Computed values

| Crystal | Symmetry | Case | Functional | Remark | Result | experiment |
|---|---|---|---|---|---|---|
| Mn-Co-Ga compound MnCo₃Ga₄ | P4/mmm, #123 | - | HSE06 | - | computed bandgap energy 0.00 eV | - |
| Sc-Co-Ni compound Sc₅CoNi₄ | P4/mmm, #123 | - | MACE-MPA-0 (machine-learned potential) | - | stiffness matrix element C44 41.09 GPa; polycrystalline Poisson's ratio ν (Hill average) 0.314; polycrystalline P-wave velocity 5.669 km s⁻¹; vt (polycrystal) 2.954 km s⁻¹; Debye temperature from elastic wave velocities 391.8 K | - |
| Hf-Zr-Pd-In compound HfZrPd₁₂In₂ | I4/mmm, #139 | - | HSE12 | - | DOS within ~0.4 eV of EF 0.160 states/eV per atom; ΔE_mix vs. P4/mmm HfPd₆In and P4/mmm ZrPd₆In -0.105 meV per atom | - |
| Co-Cu compound Co₂Cu₅ | C2/m, #12 | - | optPBE-vdW | - | net magnetic moment μ 0.41 Bohr magnetons per atom | - |
| cobalt selenide Co₅Se₈ | I4̄m2, #119 | neutral vacancy on the cobalt sublattice (6-fold site), 26 atoms/cell | r²SCAN+rVV10 | - | DOS within ~0.4 eV of EF 0.525 states/eV per atom | - |
| barium calcium tantalum oxide Ba₂CaTaO₆ | C2/m, #12 | (010) slab, slab thickness = 5.9 Å | HSE06 | - | computed bandgap energy 0.00 eV | - |
| Ag2GeTe3 | Cmc21 | (110) surface, 19.8 Å film | HISS | - | computed bandgap energy 1.28 eV | bulk Ag2GeTe3 (phase not stated): band gap = 0.25 eV (thermal gap, transport) |
| barium nickel oxide BaNi₄O₈ | R3̄m, #166 | beryllium substituting for oxygen (site 1 of 2), on 1 of 16 sublattice sites | r2SCAN | - | relative variation of the volume per atom 0.093 % | - |
| Y₃Sb₂S | P3̄m1, #164 | - | r²SCAN+rVV10 | - | atomic volume 26.5 Å3/atom | - |
| cesium potassium bromide CsK₂Br₃ | P3̄m1, #164 | - | HSE06 | - | computed bandgap energy 5.47 eV | - |
| Y-Ti-Rh compound YTi₂Rh₂ | I4/mmm, #139 | (100) slab, slab thickness = 8.4 Å | r²SCAN+SOC | - | computed bandgap energy 0.00 eV | - |
| Sc2Se3 | P-31c | neutral O interstitial, 40-atom cell, Se-rich | HSE06 | doubtful: it includes the strain energy of another functional's geometry | ΔEf -1.22 eV | - |